Calculated properties

When the (010) surface of Pd4Ni2Ge2Si in Amm2 (16.3 Å film) is calculated with LDA (remark: doubtful: it includes the strain energy of another functional's geometry), the surface formation energy is 1.93 J/m^2.

When monoclinic In2GaSb3 in P21 is calculated with r2SCAN+D3(BJ)-ATM, the computed gap between the highest occupied and lowest unoccupied levels is 0.028 eV.

When tetragonal KVN2 in I41/amd is calculated with DD-PBE0, the computed band gap E_g is 0.84 eV.

When orthorhombic SrRh5P2 in Immm is calculated with PET-OMat-S (machine-learned potential), the bulk modulus is 150 GPa.

When a neutral native P interstitial in hexagonal RaIn2P2 in P63/mmc (30-atom host supercell, chemical potentials taken from the elemental phases) is calculated with GGA-PBEsol, the formation enthalpy is 2.88 eV.

We ran r2SCAN+rVV10 on a nanosheet of monoclinic Sn3Se3S in P21/m (2-layer) and found that its IP is 4.95 eV.

We ran revTPSS on AgInTeS in I212121 (remark: doubtful: it includes the strain energy of another functional's geometry) and found that its heat of formation is -0.23 eV/atom.

When a neutral Zr vacancy in Zr2Ru3In in P4/mmm (24-atom cell) is calculated with HSE, the density of states within about 0.4 eV of the Fermi energy is 0.424 states/eV per atom.

We ran r²SCAN on the (11-20) rhombohedral TiIr2RhAl4 surface in R-3m (4.3 Å thick film) (remark: not the ground state) and found that its surface formation energy is 1.74 J/m^2.

When Ag substituting for Hg in beta-HgS (1/27 substitution) is calculated with r²SCAN (remark: doubtful), the M_tot per cell is 0.494 μ_B and the maximum atom-resolved spin moment is 0.054 μ_B.

We ran r²SCAN on the (11-20) trigonal Ti2Co2NiSi4 surface in P-3m1 (5.7 Å thick film) and found that its density of states within about 0.2 eV of the Fermi energy is 0.535 states/eV per atom.

When tetragonal ZrIrPtZn in I-4m2 is calculated with BLYP, the density of states within about 0.2 eV of the Fermi energy is 0.322 states/eV per atom and the average Fermi velocity is 6.971 10⁵ m/s.

When the (110) tetragonal BaCaZn surface in P4/mmm (10.9 Å thick film) is calculated with LDA, the density of states within about 0.2 eV of the Fermi energy is 0.969 states/eV per atom.

When tetragonal ordered Cs0.5K0.5AgF3 in I422 is calculated with LDA (remark: doubtful), the heat of formation is -2.01 eV/atom.

We ran PET-OMat-S (machine-learned potential) on orthorhombic ordered AlP0.5As0.5 in Pca21 and found that its elastic Debye temperature θ_D is 446.9 K.

When Ni substituting for Rh in cubic HfZrMoRh in F-43m (1/8 substitution) is calculated with r²SCAN, the density of states within about 0.4 eV of the Fermi energy is 0.770 states/eV per atom.

We ran HSE on the (100) tetragonal ordered In0.4Ga0.4Al0.2Sb surface in I-4m2 (8.9 Å thick film) and found that its computed smallest direct gap is 1.164 eV.

When Al substituting for Co in tetragonal MnFe2Co2Ni7 in P4/mmm (1/8 substitution) is calculated with GGA-PBEsol, the a is 3.486 angstrom, the c-axis lattice parameter is 10.58 angstrom, the avg. dopant–NN distance (12 neighbors) is 2.499 angstrom and the change in cell volume per atom is 0.471 %.

When the (100) tetragonal Y2Pt2Bi surface in P4/mbm (7.9 Å thick film) is calculated with r²SCAN, the mean nearest-neighbour (NN) spacing is 2.879 angstrom, the film thickness (nucleus to nucleus) is 5.923 angstrom and the minimum nearest-neighbour distance is 2.836 angstrom.

We ran HSE on the (110) surface of Y2ZnAl in Fm-3m (10.0 Å film) and found that its density of states within about 0.2 eV of the Fermi energy is 0.683 states/eV per atom.

We ran PET-OMAD-S (machine-learned potential) on Sc4Li2AlGa3 in Amm2 and found that its heat of formation is -0.41 eV/atom.

When tetragonal In6TeSe2S12 in I4/m is calculated with HSE, the mean atomic volume is 25.9 Å3/atom.

We ran HSE on a neutral Bi-site vacancy (site 2 of 2) in monoclinic La6Bi3SbTe2 in C2/m (36-atom host supercell, chemical potentials taken from the elemental phases) (remark: doubtful: it includes the strain energy of another functional's geometry) and found that its formation enthalpy is 3.58 eV.

We ran r2SCAN+rVV10 on a neutral Sr vacancy in SrGe2O5 in P-1 (48-atom cell, from the pure elements) and found that its formation enthalpy is 10.88 eV.